First-principles data

[hybrid DFT (HSE06)] Y6P2SbAs3 (Cm): formation energy per atom = -1.74 eV per atom
[r2SCAN+SOC] B2 VRu (Pm-3m): formation energy per atom = -0.28 eV per atom
[MACE-MPA-0 (machine-learned potential)] RbHgTlCl6 (P312): formation energy per atom = -1.09 eV per atom
[hybrid DFT (HSE06)] Tl6SePo2 (C2/m) (remark: doubtful: it includes the strain energy of another functional's geometry): formation energy per atom = -0.26 eV per atom
[DFT (PBEsol)] ordered PtSn0.25Ge0.75Se (P1): formation energy per atom = -0.59 eV per atom
[r2SCAN+SOC] Ca4Pt3 (R-3m): formation energy per atom = -0.85 eV per atom
[DFT (r2SCAN)] YCo2Si2 (I4/mmm): formation energy per atom = -0.78 eV per atom
[DFT (PBEsol)] Ti2NbZn (I4/mmm): formation energy per atom = -0.08 eV per atom
[DFT (r2SCAN)] ordered La4SbTe2Se0.5S0.5 (C2/m): formation energy per atom = -1.89 eV per atom
[DFT (r2SCAN)] ordered Ta0.5Nb0.5Pd5Ag2 (Cmmm): formation energy per atom = -0.30 eV per atom
[DFT (r2SCAN)] ordered In0.4Al0.6Sb (Imm2): formation energy per atom = -0.25 eV per atom
[hybrid DFT (HSE06)] Ba6NiAu (P-31c) (remark: doubtful: it includes the strain energy of another functional's geometry): formation energy per atom = -0.20 eV per atom
[DFT-LDA] Li3Hg2In3Se8 (P-4) (remark: doubtful: it includes the strain energy of another functional's geometry): formation energy per atom = -0.68 eV per atom
[hybrid DFT (HSE06)] YFeAl4 (Pmma) (remark: doubtful: it includes the strain energy of another functional's geometry): formation energy per atom = -0.29 eV per atom
[DFT (r2SCAN)] ordered In0.4Ga0.6As0.6Sb0.4 (Cm): formation energy per atom = -0.32 eV per atom
[DFT (r2SCAN)] Na2MgZrSe4 (P2/m): formation energy per atom = -1.52 eV per atom
[DFT-LDA] Na3Ba2CaSb2Bi (Amm2) (remark: doubtful: it includes the strain energy of another functional's geometry): formation energy per atom = -0.89 eV per atom
[DFT (PBEsol)] Ca5Zn4Ga (P4/mmm): formation energy per atom = -0.26 eV per atom
[PET-OMat-S+D3(BJ) (machine-learned potential)] ordered Mg0.25Zn0.75SiN2 (C2): formation energy per atom = -1.04 eV per atom
[DFT (r2SCAN)] LuY2Fe3Co6 (R-3m): formation energy per atom = -0.16 eV per atom
[DFT (r2SCAN)] Np4SO3 (Pm-3m) (remark: doubtful): formation energy per atom = -2.39 eV per atom
[PBEsol+D3] Sb4SiSe4S4 (Imm2): formation energy per atom = -0.33 eV per atom
[PET-MAD-S 1.6 (machine-learned potential)] ZnIn2SnSb4 (I-42m): formation energy per atom = -0.17 eV per atom
[hybrid DFT (HSE06)] SrLaAgIn (F-43m) (remark: doubtful: it includes the strain energy of another functional's geometry): formation energy per atom = -0.40 eV per atom
[DFT (r2SCAN)] In6Ga2Bi (C2/m) (remark: doubtful: it includes the strain energy of another functional's geometry): formation energy per atom = 0.08 eV per atom
[SevenNet-0 (machine-learned potential)] Ti2NiAu (P4mm): formation energy per atom = -0.40 eV per atom
[DFT (PBEsol)] Ag3Au5Al6 (Amm2): formation energy per atom = -0.30 eV per atom
[hybrid DFT (HSE06)] YTiCu5Pd (Pmm2): formation energy per atom = -0.24 eV per atom
[PET-OMAD-S (machine-learned potential)] NbTi2SnS8 (C2), free-standing 2D crystal, 1-layer slab (remark: doubtful: it includes the strain energy of another functional's geometry): formation energy per atom = -0.99 eV per atom
[PET-OMat-S (machine-learned potential)] MnRhPtAl (F-43m): formation energy per atom = -0.72 eV per atom
[DFT (r2SCAN)] Ge2TiSiO8 (Pmmm): formation energy per atom = -2.46 eV per atom
[BEEF-vdW] Nb2Ru6B (Fm-3m) (remark: doubtful: it includes the strain energy of another functional's geometry): formation energy per atom = -0.29 eV per atom